Simulation summary

At the r2SCAN meta-GGA level, the (100) surface of MgSc2Pt2 (P4/mbm) (14.9 Å film) (remark: doubtful) shows a DOS within ~0.2 eV of EF of 0.775 states/eV per atom.

According to r2SCAN+SOC, the (101) surface of MoRh3Zn2 (P4/mmm) (5.4 Å film) has a DOS within ~0.2 eV of EF of 0.609 states/eV per atom.

At the AM05 level, Sn2HfMg (R-3m) shows a DOS within ~0.2 eV of EF of 0.387 states/eV per atom and a mean magnitude of the group velocity on the Fermi surface of 7.846 10⁵ m/s.

According to DFT (PBEsol), the (100) surface of Zr6AuAg (I4/mmm) (11.2 Å film) has a DOS within ~0.2 eV of EF of 1.285 states/eV per atom.

At the r2SCAN+D3(BJ)-ATM level, the MoV10 (100) surface (C2/m) (10.6 Å film) shows a DOS within ~0.2 eV of EF of 1.284 states/eV per atom.

According to SOGGA, the Sc2Y2Ge2N (100) surface (I4/mmm) (10.6 Å film) has a DOS within ~0.2 eV of EF of 0.637 states/eV per atom.

According to DFT (PBEsol), a (100) film of CrP (about 9 Å thick, with Mo for the outermost Cr) has a DOS within ~0.2 eV of EF of 0.909 states/eV per atom.

According to DFT-LDA, the Ru2PuSi2 (100) surface (I4/mmm) (4.1 Å film) has a DOS within ~0.2 eV of EF of 2.355 states/eV per atom and a spin polarization near the Fermi level of 66.60 %.

According to DFT (PBEsol), CuAuPt2 (P6_3/mmc) has a DOS within ~0.2 eV of EF of 0.508 states/eV per atom, a Voigt–Reuss–Hill shear modulus of 64.57 GPa, a Hill-averaged Young's modulus of 176.9 GPa, a C11 of 373.9 GPa, a C12 of 180.8 GPa and a C13 of 157.6 GPa.

According to DFT-LDA, a two-dimensional (2D) nanosheet of MoV2S6 (C2/m) (1 layer) has a DOS within ~0.2 eV of EF of 0.427 states/eV per atom.

At the rMS-RPBEl level, PdSe (R3m) shows a DOS within ~0.2 eV of EF of 0.459 states/eV per atom.

According to DFT (PBEsol), the MoTi4 (100) surface (I4/m) (10.7 Å film) has a DOS within ~0.2 eV of EF of 1.550 states/eV per atom.

According to HSE06 hybrid DFT, NiO2F (C222_1) (remark: doubtful: a missing or small moment may come from starting with too little spin, or none) has a DOS within ~0.2 eV of EF of 0.328 states/eV per atom.

At the HISS level, a (001) film of Sc2ZrN3 (about 10 Å thick ({110} on the underlying cubic axes), with In for the outermost Sc) shows a DOS within ~0.2 eV of EF of 0.164 states/eV per atom.

According to DFT (PBEsol), a slab model of the (10-10) surface of AlGa2Zr6 (about 13 Å thick (on the ordered crystal's own axes), with Si for the outermost Ga) has a DOS within ~0.2 eV of EF of 1.254 states/eV per atom.

According to DFT-LDA, Cu7Ni3 (C2/m) has a DOS within ~0.2 eV of EF of 0.604 states/eV per atom.